First-principles data

optB88-vdW//rev-vdW-DF2 run on H adatom overlayer on Mo(321), periodic surface cell of 1.11 square nanometres finished: ΔEf per adsorbate at 0.9 nm^-2 vs. H2(g), mean = -0.75 eV, ΔEf per adsorbate at 2.7 nm^-2 vs. H2(g), mean = -0.72 eV, ΔEf per adsorbate at 5.4 nm^-2 vs. H2(g), mean = -0.72 eV, ΔEf per adsorbate at 8.1 nm^-2 vs. H2(g), mean = -0.72 eV, ΔEf per adsorbate at 10.8 nm^-2 vs. H2(g), mean = -0.70 eV, ΔEf per adsorbate at 13.5 nm^-2 vs. H2(g), mean = -0.63 eV
RPBE//rev-vdW-DF2 run on OH adlayer on the Al-terminated Al3Ti(110) surface, periodic surface cell of 1.4 square nanometres (remark: not checked against measurements) finished: mean formation energy per adsorbate at 0.7 per nm², against H2O(g) and H2(g) = -0.93 eV
r2SCAN+rVV10//rev-vdW-DF2 run on an adlayer of SiH3 on Si-terminated C54-TiSi2(111), 1.36 nm² cell (remark: not checked against measurements; the surface itself rearranges; at best metastable in rev-vdW-DF2) finished: mean formation energy per adsorbate at 8.8 per nm², against SiH4(g) and H2(g) = -0.26 eV
optB88-vdW//rev-vdW-DF2 run on atomic Mo adlayer on Si-terminated Mo5Si3(110), periodic surface cell of 1.01 square nanometres (remark: not checked against measurements; at best metastable in rev-vdW-DF2; lies above a mixture of thinner and denser layers in rev-vdW-DF2) finished: E_form per adsorbate (mean, 15.9 nm⁻², μ_Mo = bulk Mo) = 0.69 eV
r2SCAN+rVV10//rev-vdW-DF2 run on adlayer of Me-amd on Ru/Si-terminated CsCl-type RuSi(110), 1.7 nm² cell, Me-amd: N,N'-dimethylacetamidinate (remark: not checked against measurements) finished: adlayer formation energy per adsorbate at 0.6 nm⁻², from CH4(g), NH3(g) and H2(g) = 3.61 eV, adlayer formation energy per adsorbate at 1.2 nm⁻², from CH4(g), NH3(g) and H2(g) = 3.61 eV, adlayer formation energy per adsorbate at 1.8 nm⁻², from CH4(g), NH3(g) and H2(g) = 3.64 eV, adlayer formation energy per adsorbate at 2.4 nm⁻², from CH4(g), NH3(g) and H2(g) = 3.73 eV, adlayer formation energy per adsorbate at 2.9 nm⁻², from CH4(g), NH3(g) and H2(g) = 3.79 eV, adlayer formation energy per adsorbate at 3.5 nm⁻², from CH4(g), NH3(g) and H2(g) = 3.93 eV
RPBE//rev-vdW-DF2 run on Cl-covered Ti5Si3(0001) surface with Si/Ti termination (atomic Cl adlayer), periodic surface cell of 1.44 square nanometres (remark: not checked against measurements; the surface itself rearranges; at best metastable in rev-vdW-DF2; its magnetic state may differ from rev-vdW-DF2's; the program warned about an electronic state; may be far too high, as forms that rebuild the surface were set aside) finished: ΔEf per adsorbate at 12.5 nm^-2 vs. Cl2(g), mean = -1.23 eV
rev-vdW-DF2 run on adlayer of EtCp on Ni/Si-terminated NiSi(010) (axes b < a < c), periodic surface cell of 1.73 square nanometres (remark: not checked against measurements; lies above a mixture of thinner and denser layers in rev-vdW-DF2) finished: mean formation energy per adsorbate at 4.0 per nm², against CH4(g) and H2(g) = 6.46 eV
r2SCAN+rVV10//rev-vdW-DF2 run on NH(ads) layer on MoSi2(110) (tetragonal phase, Mo/Si-term.), periodic surface cell of 1.25 square nanometres (remark: not checked against measurements; the surface itself rearranges; at best metastable in rev-vdW-DF2; may be far too high, as forms that rebuild the surface were set aside) finished: mean formation energy per adsorbate at 15.2 per nm², against NH3(g) and H2(g) = 0.31 eV
r2SCAN+rVV10//rev-vdW-DF2 run on adlayer of atomic Ru on Ru(0001), periodic surface cell of 1.02 square nanometres (remark: not checked against measurements; lies above a mixture of thinner and denser layers in rev-vdW-DF2) finished: E_form per adsorbate (mean, 3.9 nm⁻², μ_Ru = bulk Ru) = 1.04 eV, E_form per adsorbate (mean, 5.9 nm⁻², μ_Ru = bulk Ru) = 0.83 eV, E_form per adsorbate (mean, 7.9 nm⁻², μ_Ru = bulk Ru) = 0.58 eV, E_form per adsorbate (mean, 9.8 nm⁻², μ_Ru = bulk Ru) = 0.51 eV, E_form per adsorbate (mean, 11.8 nm⁻², μ_Ru = bulk Ru) = 0.35 eV, E_form per adsorbate (mean, 13.8 nm⁻², μ_Ru = bulk Ru) = 0.22 eV
r2SCAN+rVV10//rev-vdW-DF2 run on atomic Br adlayer on Al-terminated Al3Ta(110), periodic surface cell of 1.4 square nanometres (remark: not checked against measurements; the surface itself rearranges; at best metastable in rev-vdW-DF2; may be far too high, as forms that rebuild the surface were set aside) finished: ΔEf per adsorbate at 9.3 nm^-2 vs. Br2(g), mean = -1.84 eV
RPBE//rev-vdW-DF2 run on adlayer of TiCp on Si-terminated TiSi(210) (axes b < c < a), periodic surface cell of 1.95 square nanometres (remark: not checked against measurements; at best metastable in rev-vdW-DF2) finished: ΔEf per adsorbate at 4.6 nm^-2 vs. Ti(s), CH4(g), H2(g), mean = 6.40 eV
optB88-vdW//rev-vdW-DF2 run on CH3O/NiAl(110), Al/Ni-terminated surface, periodic surface cell of 0.94 square nanometres (remark: not checked against measurements; the surface itself rearranges) finished: adlayer formation energy per adsorbate at 8.5 nm⁻², from CH4(g), H2O(g) and H2(g) = 0.07 eV, adlayer formation energy per adsorbate at 9.6 nm⁻², from CH4(g), H2O(g) and H2(g) = 0.15 eV
RPBE//rev-vdW-DF2 run on an adlayer of N(CH3)2 on W(110), 1.14 nm² cell finished: adlayer formation energy per adsorbate at 0.9 nm⁻², from CH4(g), NH3(g) and H2(g) = 1.77 eV, adlayer formation energy per adsorbate at 1.8 nm⁻², from CH4(g), NH3(g) and H2(g) = 1.77 eV, adlayer formation energy per adsorbate at 2.6 nm⁻², from CH4(g), NH3(g) and H2(g) = 1.85 eV, adlayer formation energy per adsorbate at 3.5 nm⁻², from CH4(g), NH3(g) and H2(g) = 1.87 eV, adlayer formation energy per adsorbate at 5.3 nm⁻², from CH4(g), NH3(g) and H2(g) = 2.35 eV
r2SCAN+rVV10//rev-vdW-DF2 run on an adlayer of atomic Al on Al/Ru-terminated RuAl(110), 1.01 nm² cell (remark: not checked against measurements; the slab's lower magnetic state isn't used) finished: E_form per adsorbate (mean, 1.0 nm⁻², μ_Al = bulk Al) = -0.86 eV, E_form per adsorbate (mean, 3.9 nm⁻², μ_Al = bulk Al) = -0.94 eV, E_form per adsorbate (mean, 5.9 nm⁻², μ_Al = bulk Al) = -0.96 eV, E_form per adsorbate (mean, 7.9 nm⁻², μ_Al = bulk Al) = -1.00 eV, E_form per adsorbate (mean, 8.9 nm⁻², μ_Al = bulk Al) = -0.94 eV, E_form per adsorbate (mean, 9.9 nm⁻², μ_Al = bulk Al) = -0.90 eV
r2SCAN+rVV10//rev-vdW-DF2 run on acac adlayer on Al/Sc-terminated Al3Sc(111), 2.03 nm² cell, acac: acetylacetonate (remark: not checked against measurements) finished: adlayer formation energy per adsorbate at 0.5 nm⁻², from CH4(g), H2O(g) and H2(g) = 3.48 eV, adlayer formation energy per adsorbate at 1.0 nm⁻², from CH4(g), H2O(g) and H2(g) = 3.51 eV, adlayer formation energy per adsorbate at 1.5 nm⁻², from CH4(g), H2O(g) and H2(g) = 3.56 eV, adlayer formation energy per adsorbate at 2.0 nm⁻², from CH4(g), H2O(g) and H2(g) = 3.59 eV, adlayer formation energy per adsorbate at 2.5 nm⁻², from CH4(g), H2O(g) and H2(g) = 3.70 eV, adlayer formation energy per adsorbate at 3.0 nm⁻², from CH4(g), H2O(g) and H2(g) = 3.85 eV
r2SCAN+rVV10//rev-vdW-DF2 run on EtCp/IrAl(110) (Al/Ir-terminated), periodic surface cell of 1.02 square nanometres (remark: not checked against measurements) finished: mean formation energy per adsorbate at 1.0 per nm², against CH4(g) and H2(g) = 6.40 eV, mean formation energy per adsorbate at 2.0 per nm², against CH4(g) and H2(g) = 6.34 eV, mean formation energy per adsorbate at 2.9 per nm², against CH4(g) and H2(g) = 6.72 eV, mean formation energy per adsorbate at 3.9 per nm², against CH4(g) and H2(g) = 6.92 eV